First-principles data

At the r²SCAN level, FeSi<sub>22</sub>O<sub>44</sub>(PO<sub>4</sub>) (P1) shows a bulk modulus of 38 GPa.
According to r²SCAN, NaSr<sub>2</sub>YOs<sub>4</sub>Si<sub>4</sub> (P4/mmm) has a formation energy of -0.57 eV/atom.
At the HSE06 level, AgMgAlS<sub>3</sub> (C222<sub>1</sub>) shows a formation energy of -1.08 eV/atom.
At the r²SCAN level, cadmium pyroniobate (Ima2) shows a density of 6.16 g/cm³, an energy above competing phases of 11 meV/atom and a cohesive energy of 5.52 eV/atom. In experiments on Cd2Nb2O7 (cubic, Fd-3m), the density is 6.28 g/cm³ (298 K).
According to r²SCAN+rVV10, Li<sub>4</sub>CdZnIn<sub>4</sub>Se<sub>4</sub>S<sub>6</sub> (Pmc2<sub>1</sub>) has a shear modulus of 17 GPa and a Young's modulus of 45 GPa.
At the r²SCAN level, Rh<sub>5</sub>Ge<sub>3</sub> (R-3m) shows a volume of 15.1 Å³/atom.
According to r²SCAN, ScNiAs (P-62m) has a density of 6.52 g/cm³, an energy above competing phases of 39 meV/atom, a cohesive energy of 4.89 eV/atom and a states at Fermi level of 0.27 per eV per atom.
According to PBEsol, CsRh<sub>4</sub>Ge<sub>2</sub>As (P4/nmm) has a volume of 20.4 Å³/atom.